{"formula": "Ta8Nb2Pd", "sg": "#12", "case": "[010] axis strained uniaxially by +0.8%", "xc": "r²SCAN", "length of lattice vector a [Å]": 16.60, "b [Å]": 3.344, "lattice parameter c [Å]": 7.299, "crystallographic density D_x [g cm⁻³]": 14.78, "average nearest-neighbor distance ⟨d_NN⟩ [Å]": 2.837, "min. Nb–1NN distance [Å]": 2.840}
{"formula": "FeCo2PtN", "sg": "#123", "case": "(001) plane strained biaxially by -2%", "xc": "LDA", "net spin moment [μB/atom]": 1.08}
{"formula": "Li2KAsI6", "sg": "#148", "xc": "PBEsol", "formation enthalpy [eV atom⁻¹]": -1.05}
{"formula": "Zr2S", "sg": "P63/mmc", "case": "at 10 GPa", "xc": "OFR2", "volume per atom [Å3/atom]": 18.7}
{"formula": "CrO2Cl2", "sg": "#4", "case": "P = 1.5 GPa", "xc": "LDA", "computed minimum vertical band gap [eV]": 2.280}
{"formula": "Sr2Fe2OSe2F2", "sg": "I4/mmm", "case": "spins ferromagnetic", "xc": "r²SCAN", "net spin moment [μB/atom]": 0.89}
{"formula": "K2TiFCl4", "sg": "#123", "xc": "r²SCAN", "volume per atom [Å3/atom]": 26.2}
{"formula": "NbV3Mo2Si2", "sg": "#25", "xc": "r2SCAN+SOC", "computed bandgap [eV]": 0.00}